Crystal; Case; Method; Remark; Result
amorphous SiO2 film surface with an areal OH density of 4.1/nm²; "reaction O-[C3H9Si]* + Ta(NMe2)5 → O-Ta(NMe2)4* + [C3H9Si]NMe2 (Ta(NMe2)5 = pentakis(dimethylamido)tantalum) at a full inhibitor layer of (dimethylamino)trimethylsilane (bound by SiMe3(NMe2) + H* → SiC3H9* + C2H7N; 2.8 per nm²), less one molecule per cell,, 1.45 nm² supercell"; r²SCAN+rVV10; "one patch of a glass that a learned potential made; the slab has a lower form"; "reacting Si···N separation at the transition state 1.89 Å; reacting Ta···O separation at the transition state 3.21 Å; reacting Si···O separation at the transition state 2.24 Å; reacting Ta···N separation at the transition state 2.38 Å"
solid Ti(C7H10FSi)Cl3 (C7H10FSi has SMILES C[Si](C)(F)[c-]1cccc1); molecular crystal, sp. gr. P-1, Z(primitive) = 4; r²SCAN-D4//rev-vdW-DF2; the same calculation in rev-vdW-DF2 missed its lab check on differences between like compounds; "electronic sublimation energy (no vibrational corrections) 95.7 kJ mol⁻¹; sublimation enthalpy at 298 K, estimated as the static lattice energy magnitude minus 2RT 90.8 kJ mol⁻¹; change in D4 dispersion energy on sublimation (static, gas minus crystal) 52.8 kJ mol⁻¹"
surface reaction between Al(CH3)3Cl* and RhCl2* giving Al(CH3)2Cl* and Rh(CH3)Cl2* on rhodium (111); -; harmonic transition-state theory on RPBE//rev-vdW-DF2; "a pose with a barely broken bond is lower; only an estimate, as no saddle converged; further bonds break past the saddle"; "log10 of the forward rate constant in s⁻¹ at 200 °C, per site at unit coverages 9.1; log10 of the forward rate constant in s⁻¹ at 300 °C, per site at unit coverages 9.6; log10 of the forward rate constant in s⁻¹ at 400 °C, per site at unit coverages 10.0"
H-terminated Si(111) (one H per surface Si atom); etch step (*Si)3Si• + SF6(g) → (*Si)3SiF + SF5(g) (the dangling bond taking F from SF6), 1.15 nm² surface cell; r²SCAN+rVV10; -; length of the newly formed Si–F bond in the product 1.62 Å